Computed values

formula & experiment & theory & remark & result \\
\hline
Fm-3m Rh(100) on I-4 Hg2GeSe4(001) & - & r2SCAN+rVV10 with HSE06 band edges & this method failed a lab check: a barrier's change between two metals on one substrate & n-type SBH -0.28 eV; p-type SBH 1.40 eV \\
Zr₂Ni on a zinc oxide (000-1) substrate & - & r2SCAN with HSE06 band edges & this method failed its lab check & n-type SBH -0.07 eV; p-type SBH 2.57 eV \\
nickel(111)/baddeleyite-structured zirconia(111) interface & Ni on ZrO2: Schottky barrier for electrons 3.2 eV (ALD film on (100) Si, internal photoemission) & r2SCAN+rVV10 with HSE06 band edges & - & n-type SBH 1.53 eV \\
WNi₄ on a diamond(001) substrate & - & r2SCAN with HSE06 band edges & this method failed its lab check & n-type SBH 4.38 eV; p-type SBH 0.91 eV \\
amorphous Sr₀.₆Nd₀.₄O₁.₂ in contact with 4H-SiC & - & r2SCAN with hybrid band edges & a learned potential made the glass; this method failed a lab check: barrier for electrons; 4f levels left out & conduction band offset (Sr₀.₆Nd₀.₄O₁.₂ relative to 4H-SiC) -0.613 eV \\
rhodium(111)/rutile-structured silica(110) interface & - & r2SCAN+rVV10 with HSE06 band edges & - & n-type SBH 3.64 eV \\
LaRh₂(111)/tantalum pentoxide (100) Schottky contact & - & r2SCAN+rVV10 with HSE06 band edges & this method failed a lab check: a barrier's change between two metals on one substrate & n-type SBH 0.34 eV; p-type SBH 4.35 eV \\
pentatitanium trisilicide (10-11)/trigonal silicon nitride (10-10) Schottky contact & - & r2SCAN+rVV10 with HSE06 band edges & this method failed a lab check: a barrier's change between two metals on one substrate & n-type SBH 3.77 eV; p-type SBH 2.38 eV \\